Calculated properties

With transition-state theory on rev-vdW-DF2//r2SCAN+rVV10 (no better than guessing on published processes), we obtain for the initial uptake of tricarbonyl(2,3-dimethylbutadiene)ruthenium with no inhibitor on clean Ru(0001) vs. methylated amorphous SiO2 as a proxy for SiOCH, with Si-CH3 and OH densities of 2.8 and 1.4 nm⁻² (precursor pressure of 10 Pa) (remark: this method missed its lab check on sticking probabilities; first steps on ideal surfaces, not a film's selectivity; one patch of a glass that a learned potential made; the slab may have a lower form; this approach missed its lab check on selectivity; uptake on Ru(0001) may be too high; uptake on SiOCH may be too low) a lg of the substrate-to-substrate uptake rate ratio, Ru(0001) divided by SiOCH, T = 150 °C of 14.3.